Calculated properties

PET-MAD-S 1.6 (machine-learned potential) run on ordered Ba0.5Ca0.5 in P63/mmc, hexagonal finished: enthalpy of formation = 0.06 eV/atom
PBEsol run on CuNbVO6 in P1, triclinic finished: enthalpy of formation = -2.04 eV/atom
PET-MAD-S 1.6 (machine-learned potential) run on SrAu6F8 in R-3, rhombohedral finished: enthalpy of formation = -1.30 eV/atom
PBEsol run on RbCdInBr6 in P312 finished: enthalpy of formation = -1.20 eV/atom
MS-PBEl run on Pb2Sn2SeTe3 in R3m (remark: doubtful: it includes the strain energy of another functional's geometry) finished: enthalpy of formation = -0.33 eV/atom
PET-OMAD-S (machine-learned potential) run on VTiSiGe3 in C2, monoclinic finished: enthalpy of formation = -0.43 eV/atom
MS2 run on Rb2TeF4Br2 in I4/mmm, tetragonal (remark: doubtful: it includes the strain energy of another functional's geometry) finished: enthalpy of formation = -2.04 eV/atom
revTPSS run on Sr2AgZn in Fm-3m finished: enthalpy of formation = -0.10 eV/atom
LDA run on lithium triniobate in C2/c, monoclinic (remark: doubtful: it includes the strain energy of another functional's geometry) finished: enthalpy of formation = -3.04 eV/atom
rVV10 run on PdSnTe4 in C2/m, monoclinic finished: enthalpy of formation = -0.18 eV/atom
r2SCAN+rVV10 run on Bi2Cl2I3Br in P1, triclinic (remark: doubtful: it includes the strain energy of another functional's geometry) finished: enthalpy of formation = -0.96 eV/atom
MACE-MPA-0 (machine-learned potential) run on MgPtCuGa in F-43m, cubic finished: enthalpy of formation = -0.48 eV/atom
LDA run on ZrVSi2O7 in C2, monoclinic (remark: doubtful: it includes the strain energy of another functional's geometry) finished: enthalpy of formation = -3.05 eV/atom
PBEsol run on FeNi5Zn2C2 in I4/mmm finished: enthalpy of formation = -0.09 eV/atom
PBEsol run on YHfPt4Zn2 in P-6m2, hexagonal finished: enthalpy of formation = -0.90 eV/atom
r2SCAN run on InGa5B2As8 in R3m, rhombohedral finished: enthalpy of formation = -0.18 eV/atom